First-principles data

Be2CoLa (No. 166) | r2SCAN+rVV10 | net spin moment: 0.00 Bohr magnetons per atom
Li9NS3 (No. 221) | r²SCAN | largest principal effective mass of holes: 2.17 m_e | splitting between the top two valence bands at the VBM: 0.00 eV | minimum direct CB1–CB2 splitting near the CBM: 0.00 eV | smallest energy separation to the next band among states near the valence band maximum: 0.00 eV
Cu6H2Ni (No. 166) | r²SCAN | theoretical bandgap: 0.00 eV
ScRh3B2 (P6/mmm) | r²SCAN | cell volume per atom: 12.6 A^3/atom
indium telluride chloride (No. 156) | HSE06+D3 | enthalpy of formation: -0.74 eV atom⁻¹
BiHg3Pb (No. 107) | r2SCAN+rVV10 | enthalpy of formation: 0.08 eV atom⁻¹
LiCaLaSe3 (Cmcm) | r2SCAN+rVV10 | theoretical bandgap: 1.96 eV
CaCu2S2 (No. 164) | r2SCAN, at 300 K with vibrations | mean atomic volume at T = 300 K (r²SCAN, lattice vibrations included): 17.45 A^3/atom
AgAl4 (P63/mmc) | r2SCAN+rVV10 | enthalpy of formation: -0.01 eV atom⁻¹
CoPa2 (No. 140) | r²SCAN | ρ: 14.56 g/cm^3 | energy relative to competing phases: 21 meV per atom | E_coh: 5.96 eV atom⁻¹ | total DOS at the Fermi energy: 1.21 per eV per atom
potassium tetratitanate (No. 12) | r2SCAN+rVV10 | enthalpy of formation: -3.16 eV atom⁻¹
OsSbTe (No. 14) | r2SCAN+rVV10 | enthalpy of formation: -0.14 eV atom⁻¹
BeF4Sn (No. 60) | r2SCAN+rVV10 | ρ: 4.46 g/cm^3 | energy relative to competing phases: 47 meV per atom | E_coh: 4.75 eV atom⁻¹
GeO5SrTi (No. 14) | r²SCAN (remark: without LO-TO splitting) | ω_max(Γ): 880 1/cm
BaBiPoTe2 (No. 129) | r2SCAN+rVV10 | ρ: 7.32 g/cm^3 | energy relative to competing phases: 44 meV per atom | E_coh: 3.35 eV atom⁻¹ | total DOS at the Fermi energy: 0.32 per eV per atom
F2LiNa (No. 156) | r²SCAN | ε_∞: 1.81
KLaNb4O12 (Pm) | r²SCAN | enthalpy of formation: -3.03 eV atom⁻¹
CaCd2In (No. 123), wavelength: 633, thickness: 10 | PBEsol | CIELAB chroma: 3 | flat-surface absorptance averaged over the solar spectrum: 18 % | luminous transmittance in daylight (10 nm film): 33 % | hyperbolic bandwidth: 0.00 eV | polarization-dependent reflectance difference (633 nm): 7 points
CMgOTa (No. 129) | r2SCAN+rVV10 | current spin polarization (I_maj − I_min)/(I_maj + I_min): 0.0 % | RMS Fermi velocity v_F,rms: 10.11 10⁵ m/s | minimum plasma frequency over all directions: 0.31 eV | product of bulk resistivity and electron mean free path: 18.8 10⁻¹⁶ Ω m² | ρ × λ (best axis): 12.6 10⁻¹⁶ Ω m² | free-carrier plasma frequency along the direction where it is highest: 6.30 eV
trisodium yttrium hexafluoride (No. 2) | r²SCAN | enthalpy of formation: -3.56 eV atom⁻¹
germanium(II) bromide (No. 147) | r2SCAN+rVV10 | static relative permittivity: 42.0
β-zirconium monosilicide (No. 63) | PBEsol | electron-phonon resistivity at 300 K along the direction of highest conductivity: 10.86 μΩ cm | ratio of the largest to the smallest principal resistivity: 1.24 | phonon-limited electrical resistivity at 77 K from the Ziman formula: 1.19 μΩ cm | phonon-limited temperature coefficient of resistivity α (300 K): 0.40 % per K | Drude scattering time τ at 300 K: 29.7 fs | unscreened plasma energy ħω_p calculated with the PBEsol functional: 3.65 eV
PtSeSn (No. 146) | HSE06 | theoretical lowest direct bandgap: 1.18 eV
antimony selenide bromide (No. 62) | r2SCAN, of the electrons alone | optical refractive index: 2.859 | birefringence Δn: 0.710
uranyl dibromide (No. 65) | r2SCAN+D4 with independent particles and HSE06's gap | spread in the absorption edge across light polarizations: 0.58 eV
HgZn2 (No. 65) | r²SCAN | ρ: 10.60 g/cm^3 | energy relative to competing phases: 148 meV per atom | E_coh: 0.98 eV atom⁻¹ | total DOS at the Fermi energy: 0.30 per eV per atom
TaRe2Al (Fm-3m) | r²SCAN | ρ: 15.80 g/cm^3 | energy relative to competing phases: 146 meV per atom | E_coh: 6.95 eV atom⁻¹ | total DOS at the Fermi energy: 0.76 per eV per atom
LiSbO2 (C2/c) | DD-r2SCANH with spin-orbit coupling | DD-r2SCANH minimum direct gap minus fundamental gap: 0.54 eV
chalcostibite-type copper antimony diselenide | r2SCAN+D4 | cell volume per atom: 23.6 A^3/atom
GePb2S4Sn (No. 8) | r²SCAN | electron effective mass for density of states calculations: 0.51 m_e | lightest principal electron mass: 0.11 m_e | effective electron mass m_n* in the direction of largest mass: 1.34 m_e | interband spacing to the next-higher band at the electron band edge: 2.04 eV | m*_DOS,h: 2.05 m_e | smallest principal effective mass of holes: 0.52 m_e
NaO8TbW2 (No. 1) | r²SCAN (remark: 4f moments left out) | net spin moment: 0.00 Bohr magnetons per atom
Bi2ILuO4 (No. 123) | r²SCAN | ρ: 8.91 g/cm^3 | energy relative to competing phases: -34 meV per atom